surface reaction HCOOH(ads) → CHOH(ads) + O(ads) on Rh(211) precovered with 1.7 ethylcyclopentadienyl groups per nm², 1.78 nm² surface supercell | harmonic transition-state theory on r²SCAN+rVV10//rev-vdW-DF2 (remark: the same calculation in rev-vdW-DF2 missed its lab check on clean surfaces' barriers; the slab's lower magnetic state isn't used) | log10 of the forward rate constant in s⁻¹ (200 °C): 2.8 | log10 of the forward rate constant in s⁻¹ (300 °C): 4.3 | log10 of the forward rate constant in s⁻¹ (400 °C): 5.5 | log10 of the backward rate constant in s⁻¹ (300 °C, per site at unit coverages): 1.5
reaction Ru(C6H6)(chd)* + O* → Ru(C6H6)* + cyclo[CH(O)CH2CH2CHCHCH]* on Ru(10-11), chd: 1,3-cyclohexadiene | harmonic transition-state theory on r²SCAN+rVV10//rev-vdW-DF2 (remark: the same calculation in rev-vdW-DF2 missed its lab check on barriers; the path may rise further; only an estimate, as no saddle converged) | log10 of the forward rate constant in s⁻¹ (200 °C, per site at unit coverages): -2.0 | log10 of the forward rate constant in s⁻¹ (300 °C, per site at unit coverages): 0.7 | log10 of the forward rate constant in s⁻¹ (400 °C, per site at unit coverages): 2.7
dissociation of SiHOC(CF3)(CHC(CF3)(O))* into hfac* and SiH* on the Ir(100) surface, hfac: hexafluoroacetylacetonate | harmonic transition-state theory on r²SCAN+rVV10//rev-vdW-DF2 (remark: the same calculation in rev-vdW-DF2 missed its lab check on barriers) | log10 of the forward rate constant in s⁻¹ (200 °C): 8.3 | log10 of the forward rate constant in s⁻¹ (300 °C): 9.1 | log10 of the forward rate constant in s⁻¹ (400 °C): 9.6 | log10 of the backward rate constant in s⁻¹ (300 °C, per site at unit coverages): 1.8